Simulation summary

Compound	Case	Theory	Computed band gap [eV]	expt.
zinc blende Si0.5Ge0.5	uniaxially strained by +2% along [001], zero transverse strain	HSE	1.04	Si0.5Ge0.5 (alloy, amorphous): optical gap = 1.45 eV (film, hydrogenated a-Si,Ge:H, about 50 at.% Ge, glow discharge, Tauc plot)